According to r2SCAN molecular dynamics, the recoil ejection of O from the surface of bare α-Al2O3(0001) (kick 25° from the outward normal at a random open azimuth to the O atom, which has 3 O-Al bonds to the surface and lies 0.14 Å below the highest atom, 1.37 nm² cell at 0 K, one trajectory after a recoil of 14.09 eV) has a magnetic moment within the O's atomic spheres (at 4.92 fs) of 0.00 μB, a magnetic moment within the O's atomic spheres (at 9.47 fs) of 0.00 μB, a magnetic moment within the O's atomic spheres (at 14.58 fs) of 0.00 μB, a magnetic moment within the O's atomic spheres (at 20.47 fs) of 0.60 μB, a magnetic moment within the O's atomic spheres (at 28.18 fs) of 1.01 μB and a magnetic moment within the O's atomic spheres (at 35.47 fs) of 1.07 μB.